First-principles data

compound & symmetry & system & functional & remark & result \\
\hline
tetragonal Ti3MnRh2 & P4/mmm & - & PBEsol & - & DOS near EF (about ±0.4 eV) 0.783 states/eV per atom \\
tetragonal Ba4Zn & I4/m & - & r2SCAN+SOC & - & DOS near EF (about ±0.4 eV) 1.153 states/eV per atom \\
rhombohedral BaBiO3 & R-3 & Y substituting for Ba, 1 in 6 & PBEsol & - & DOS near EF (about ±0.4 eV) 0.119 states/eV per atom \\
orthorhombic Ti5Mo3 & Pmm2 & neutral point defect Mo_Ti (site 4 of 4), 32 atoms per supercell & HSE06 & - & DOS near EF (about ±0.4 eV) 1.011 states/eV per atom \\
monoclinic HfZrCoSi2 & C2/m & - & LDA & - & DOS near EF (about ±0.4 eV) 0.623 states/eV per atom \\
orthorhombic CaTi2O4 & Cmcm & vanadium at the titanium position, 1 in every 12 substituted & r2SCAN & doubtful: the cells may be in different spin or electronic states, so their differences needn't come from the stated change & DOS near EF (about ±0.4 eV) 0.337 states/eV per atom \\
cubic Fe4RhPt & F-43m & neutral point defect Fe_Rh, 24 atoms per supercell & HISS & doubtful: the cells may be in different spin or electronic states, so their differences needn't come from the stated change & DOS near EF (about ±0.4 eV) 0.377 states/eV per atom; spin polarisation near the Fermi level -43.82 %; total spin magnetic moment of the cell 54.5 Bohr magnetons \\
hexagonal Y2Ag & P-62m & - & HSE06 & - & DOS near EF (about ±0.4 eV) 0.537 states/eV per atom \\
rhombohedral CaLa2CoO6 & R-3 & point defect Sr_La, 1 in every 8 substituted & r2SCAN+rVV10 & - & DOS near EF (about ±0.4 eV) 0.235 states/eV per atom; spin polarisation near the Fermi level -92.11 %; total spin magnetic moment of the cell 5 Bohr magnetons; largest single-site spin moment (m_max) 1.236 Bohr magnetons \\
monoclinic Pb3CdSn2Te6 & Pm & neutral point defect Va_Sn (site 1 of 2), 24 atoms per supercell & HSE06 & - & DOS near EF (about ±0.4 eV) 0.222 states/eV per atom \\
tetragonal Sc3Zn2In & P4/mmm & point defect Mg_In, x_Mg = 11.1% & HSE06 & - & DOS near EF (about ±0.4 eV) 0.494 states/eV per atom \\
Sc5NO5 & C2/m & - & HSE06 & - & DOS near EF (about ±0.4 eV) 0.209 states/eV per atom \\
triclinic WVS2Se2 & P1 & point defect Bi_S (site 4 of 4), 1 in every 8 substituted & r2SCAN+D3(BJ) & doubtful: the cells may differ in a second way, such as a distortion that only some of them made, so their differences needn't come from the stated change & DOS near EF (about ±0.4 eV) 0.488 states/eV per atom \\
trigonal CaCuIn & P31m & neutral point defect Cu_In, 27 atoms per supercell & r2SCAN-L & - & DOS near EF (about ±0.4 eV) 0.554 states/eV per atom \\
tetragonal Ag2InSnTe4 & I-42m & point defect Pb_Ag, 1 in every 8 substituted & PBEsol & - & DOS near EF (about ±0.4 eV) 0.285 states/eV per atom \\
LaAuAs & P63/mmc & Sn substituting for As, 1 in 8 & r2SCAN & - & DOS near EF (about ±0.4 eV) 0.629 states/eV per atom \\